Simulation summary

[LAK on r2SCAN geometries] amorphous Ga2O3, O atom (of a hydroxyl; neighbours Ga at 2.05 Å (which has 6 O), Ga at 2.12 Å (5 O), Ga at 2.19 Å (5 O); H at 0.979 Å; 0.98 Å from the defect) at interstitial H (charge +1; as a hydroxyl; nearest metals Ga at 2.5 Å, Ga at 2.5 Å, Ga at 2.6 Å, Ga at 2.8 Å and Ga at 2.8 Å) (remark: such values missed their lab check; a learned potential made the glass): C_Q (e²qQ/h) of ¹⁷O = -5.47 MHz, quadrupolar asymmetry = 0.20
[r2SCAN+rVV10] a 5-atom Mg cluster on bare C54-TiSi2(001) (remark: the thin slab distorts; the surface is metastable, as it has a lower form; this method missed its lab check; reactions weren't searched for, so a lower one may exist): energy of the configuration with broken surface bonds relative to the lowest-energy intact one = -0.49 eV
[HSE06] a C vacancy near the interface of SiO2 on 4H-SiC(1-100), 3.8 Å into the 4H-SiC from interface 2, at a site bonded to 4 Si (remark: one site in one model; this method missed its lab check): isotropic hyperfine coupling constant A_iso of the 29Si nucleus with the most spin density, charge state +1 = -244.9 MHz
[r2SCAN] amorphous oxide of Ga and Zn in the atomic ratio 1:2, O atom (bonded to 1 Ga and 2 Zn; 2.94 Å from the defect) at an O vacancy holding one H (charge +1; as H on metal; the missing O was bonded to 1 Ga and 3 Zn; nearest metals Ga at 1.7 Å, Zn at 2.2 Å, Zn at 2.3 Å, Zn at 2.6 Å and Zn at 3.4 Å) (remark: such values missed their lab check; a learned potential made the glass): C_Q (e²qQ/h) of ¹⁷O = 4.60 MHz, quadrupolar asymmetry = 0.19
[rev-vdW-DF2] Ru(cymene)(tmm) adsorbed on Ru(0001) precovered with 7.5 CO per nm², 1.59 nm² cell, cymene: p-cymene, tmm: trimethylenemethane: sum of net atomic Bader charges over the adsorbate = 0.51 e, work function change upon adsorption, ΔΦ = -1.77 eV, highest harmonic vibrational frequency of the adsorbate = 3164 cm^-1
[HSE06] beta-Si3N4, Hf_Si-Va_N, 3-fold Si-coordinated N site, mean distance 1.73 Å, total magnetic moment 1 μB for q = +2 and 0 μB for q = +1 (remark: one charge is never the lowest (negative U); one vibration describes it poorly; such values missed their lab check): effective phonon energy ħΩ in charge state +2, along the +2/+1 configuration coordinate = 22 meV, Huang–Rhys factor for lattice relaxation after the charge-state change +2 → +1, evaluated in charge state +1 = 46, effective phonon energy ħΩ in charge state +1, along the +2/+1 configuration coordinate = 34 meV, emission FWHM at 0 K for electron capture in charge state +2 = 0.47 eV
[a mean-field microkinetic model on r2SCAN+rVV10//rev-vdW-DF2 (worse than guessing on published processes)] thermal ALD of CoSi2 on Co/Si-terminated CoSi2(110) from Co(tmeda)Cl2, then Si2Cl6, then H2, doses: 10 Pa for 2 s then 100 Pa for 10 s then 100 Pa for 10 s, with 5 s purges, tmeda: tetramethylethylenediamine (remark: this model missed its lab check; growth from the precursor alone may be false; the model has no sink for the precursor's carbon, so any that stays limits growth; no growth of CoSi2; that may be false, as this functional puts deposition too far uphill): net growth per cycle (GPC) of Co at 100 °C = 0.023 atoms/nm², net growth per cycle (GPC) of Si at 100 °C = 0.023 atoms/nm²
[HISS] O vacancy with added H near the amorphous HfO2/amorphous In2O3 interface, 0.0 Å from interface 1 on the amorphous HfO2 side (remark: one site in one model; the defect moves or rebonds away from this site; a lower structure may be missing; the passivant doesn't stay bonded at the defect; its depth differs with its charge; not checked against measurements): energy required to remove the H atom to a free atom, with the Fermi level at the VBM of amorphous In2O3 = 5.72 eV, binding energy of H relative to a free H atom (positive if bound), Fermi level at midgap of amorphous In2O3 = 4.24 eV, hydrogen binding energy (positive when bound, relative to the free atom) for E_F at the bottom of the conduction band of amorphous In2O3 = 2.76 eV
[r2SCAN+rVV10 on rescaled rev-vdW-DF2 geometries] Zr_Nb in NbSi2(10-12) (Si-terminated, site depth 4.1 Å) (remark: the same calculation in rev-vdW-DF2 missed its lab check on pure metals): substitutional energy of Zr at the Nb site (μ_Zr and μ_Nb from the pure solids) = 0.27 eV
[r2SCAN+rVV10] short-circuited VN(111)/ZnO(0001)/VN(111) capacitor with a wurtzite film and V-terminated electrodes, 8 cation planes thick, rock-salt VN strained to fit the film, single domain, at the interface that the polarization points away from (remark: not checked against measurements; an electrode reconstructed; an interface reacted): d_int (last cation plane of the film to first plane of the electrode) = 2.60 angstrom, buckling of the interfacial electrode plane = 0.02 angstrom, electrode Bader charge (half nearest the interface) = 9.65 e/nm², average atoms-in-molecules (AIM) charge q(O) of the film's outermost oxygen = -1.24 e, z(outermost O) − z(outermost cations) in the film (z pointing outward) = 1.35 angstrom
[RPBE on rescaled r2SCAN geometries] NiSi (space group Pnma), As_Si-H_i pair, MnP structure type, 96 lattice sites, pair separation 5.14 Å, no common host nearest neighbours, H with 3 Ni and 2 Si nearest neighbours (remark: not checked against measurements): binding energy E_b (positive values indicate an attractive interaction) = -0.010 eV
[ωB97M-V//ωB97X-D3(BJ)] gas-phase protolysis Ta(N(CH3)2)5 + HCOOH → Ta(N(CH3)2)4(HCOO) + HN(CH3)2 (remark: this method missed its lab check on transition metals' reaction enthalpies): enthalpy change of the reaction at 298 K = -100.4 kJ/mol, reaction Gibbs free energy (T = 100 °C, p = 1 bar) = -104.0 kJ/mol, reaction Gibbs free energy (T = 200 °C, p = 1 bar) = -104.8 kJ/mol, reaction Gibbs free energy (T = 300 °C, p = 1 bar) = -105.6 kJ/mol, reaction Gibbs free energy (T = 400 °C, p = 1 bar) = -106.4 kJ/mol